monoclinic InNbO4, substitutional W on the Nb site, site fraction 1/4; r2SCAN; unit-cell parameter a 4.869 Å; b 5.806 Å; c 5.142 Å; mean dopant–neighbour distance over the 6 closest atoms 1.984 Å; relative change in volume per atom -0.129 %
monoclinic Pb2Si4C3Ge3 [Cm]; PBEsol; mean atomic volume 17 Å³/atom
WTeSe, sheet; r2SCAN (remark: doubtful); electron affinity χ 4.5 eV
AgCuNiSn [Pmn21]; PBE; average DOS within approximately ±0.2 eV of the Fermi level 0.421 states/eV per atom
rhombohedral NbSSe [R3m]; vdW-DF; average DOS within approximately ±0.2 eV of the Fermi level 0.900 states/eV per atom; average Fermi velocity 2.317 10⁵ m/s
orthorhombic IrPtSi2 [Pmn2_1]; LDA; unit-cell parameter a 3.534 Å; b 5.409 Å; c 6.003 Å; ρ 12.83 g/cm³; average distance from each atom to its closest neighbor 2.395 Å; min. internuclear distance 2.394 Å
tetragonal Hf3Si2(100) surface [P4/mbm], 3.5 Å thick film; r2SCAN; average distance from each atom to its closest neighbor 2.622 Å; z_max − z_min of the slab's atomic positions 2.096 Å; min. internuclear distance 2.419 Å
hcp Co [P63/mmc], (0001) surface, 12.1 Å film; LDA (VWN); net spin moment 1.6 μ_B/atom
monoclinic LiNiO2(100) surface [C2/m], 4.7 Å thick film; LDA; net spin moment 0.2 μ_B/atom
orthorhombic MoSi2C3 [Imm2]; SevenNet-l3i5 (machine-learned potential); minimum optical phonon frequency ω_min at the Γ point (imaginary modes negative) 138.4 cm-1
tetragonal TaNbC2(110) surface [P4/mmm], 4.4 Å thick film; r2SCAN+rVV10 (remark: doubtful); average DOS within approximately ±0.2 eV of the Fermi level 0.378 states/eV per atom
CoNiGeSi [P21]; PBEsol (remark: doubtful: it includes the strain energy of another functional's geometry); formation energy from the elements -0.4 eV/atom